| Crystal | Space group | Case | Method | Remark | Specific surface energy [J m⁻²] |
|---|---|---|---|---|---|
| VIrGa(10-10) surface | #189 | 18.6-Å-thick slab | HISS | doubtful: it includes the strain energy of another functional's geometry | 2.8 |
| Ni2AlP(010) surface | #14 | 5.4-Å-thick slab | r2SCAN+rVV10 | doubtful: it includes the strain energy of another functional's geometry | 1.7 |
| TiW3(110) surface | #225 | 4.4-Å-thick slab | HSE06 | doubtful: it includes the strain energy of another functional's geometry | 3.2 |
| La2Pd2O5(101) surface | #84 | 8.5-Å-thick slab | WC | doubtful: it includes the strain energy of another functional's geometry | 1.4 |
| UOSe (uranium oxide selenide) | #129 | (100) surface plane, 7.6-Å-thick slab | MS0 | doubtful: it includes the strain energy of another functional's geometry | 0.5 |
| RbCrCl3(110) surface | #15 | 12.0-Å-thick slab | MACE-MPA-0 (machine-learned potential) | not the ground state | 0.1 |
| Si3C(001) surface | #63 | 10.0-Å-thick slab | rev-vdW-DF2 | doubtful: it includes the strain energy of another functional's geometry | 1.7 |
| CoPdNi3 | R3m | (11-20) surface, 3.8 Å film | EAM (force field) | - | 2.0 |
| V2Rh3 | Immm | (010) surface, 7.1 Å film | HSE06 | doubtful: it includes the strain energy of another functional's geometry | 2.8 |
| ScInAlN3 | C2/c | (010) surface, 9.3 Å film | r2SCAN | - | 2.2 |
| U2Pt2In(100) surface | #127 | 11.5-Å-thick slab | PBEsol | not the ground state | 1.8 |
| ScTi2N3(010) surface | #71 | 8.6-Å-thick slab | LDA | doubtful: it includes the strain energy of another functional's geometry | 1.7 |
| TaZn3(0001) surface | #194 | 11.1-Å-thick slab | r2SCAN+SOC | doubtful: it includes the strain energy of another functional's geometry | 1.9 |
| orthorhombic copper germanium selenide(010) surface | #44 | 17.5-Å-thick slab | r2SCAN | - | 0.3 |
| Sr2Zr2Sb2OF2(100) surface | #139 | 4.3-Å-thick slab | SevenNet-0 (machine-learned potential) | - | 0.6 |
| Pt4CuSn(010) surface | #12 | 9.4-Å-thick slab | HSE06 | doubtful: it includes the strain energy of another functional's geometry | 1.9 |